Simulation summary

Within r2SCAN, Sn diffusion via vacancies in AlSc (space group Pm-3m, cubic) (occupying the Al lattice site, associated with a missing Al atom) is found to have a Q_Bader(Sn), lowest-energy state of -1.81 e, a magnetic moment of Sn in the lowest-energy state of 0 μB, a defect-induced volume change upon relaxation, lowest-energy state of 3.7 Å3, a closest Sn-Sc contact in the lowest-energy structure of 2.92 angstrom and a closest Sn-Al contact in the lowest-energy structure of 3.40 angstrom. A Sn atom (in C6H18N3Sn; bonded to 3 N, and to N of the surface) of the adsorbed product of the step N-H* + Sn(NMe2)4 → N-Sn(NMe2)3* + HNMe2 on (101)-oriented α-cristobalite SiO2 with 4.9 × 10¹⁴ surface NH2 groups/cm² (coverage 0.61 × 10¹⁴ cm⁻²) was studied in r2SCAN on r2SCAN+rVV10 geometries (remark: one of several forms of this termination; the surface is metastable, as it has a lower form; the product may have lower forms), where its ground-state QTAIM charge of Sn equals 2.10 e, its final-state partial charge on Sn from Bader analysis, including the charge of the core hole equals 2.31 e and its screening electrons gained by the adsorbate with the core hole (Bader count, which overstates charge transfer) equals 0.20. Within r2SCAN, Sn migration by the vacancy mechanism in WC (space group P-6m2) (on C's site, paired with a vacancy of C) is found to have a QTAIM (Bader) net atomic charge of Sn at the saddle point of 0.22 e, a transition-state tin magnetic moment of 0 μB, a saddle-point relaxation volume of 19.2 Å3, a minimum Sn-C distance at the transition state of 2.10 angstrom and a minimum Sn-W distance at the transition state of 2.36 angstrom. Within r2SCAN, Sn interstitial in a-Ta2O5 (charge state q = +4, lowest-energy site per supercell, averaged over supercells) (remark: a learned potential made the glass) is found to have a Bader charge of Sn of 2.61 e and a total magnetic moment of 0.0 μB. Sn on Zn's site in zinc-blende ZnS (space group F-43m) (charge +2, atom: Sn with 4 S at 2.42 Å, part of the defect) was studied in r2SCAN, where its Sn Bader charge q (ground state) equals 1.55 e. Within r2SCAN, Sn on Ti's site in TiSi (space group Pnma) is found to have a Bader charge on Sn of 0.34 e, an atomic magnetic moment of tin of 0 μB, an Ω_rel of 9.0 Å3, a closest Sn-Si contact of 2.57 angstrom and a closest Sn-Ti contact of 3.03 angstrom. Within r2SCAN, the N–H complex (N_O–H_i) in α-SnO (space group P4/nmm, tetragonal) (charge 0, atom: Sn with 1 N at 2.18 Å and 3 O at 2.18 to 2.28 Å, 2.2 Å from the defect) is found to have a Sn Bader charge q (ground state) of 1.26 e and a change in Sn Bader charge relative to the perfect crystal of -0.06 e. Within r2SCAN, Sn migration by the vacancy mechanism in RhSi (space group Pnma) (on Si's site, paired with a vacancy of Si, axes b < a < c) is found to have a QTAIM (Bader) net atomic charge of Sn at the saddle point of 0.72 e, a transition-state tin magnetic moment of 0 μB, a saddle-point relaxation volume of 7.2 Å3, a minimum Sn-Rh distance at the transition state of 2.57 angstrom and a minimum Sn-Si distance at the transition state of 2.71 angstrom.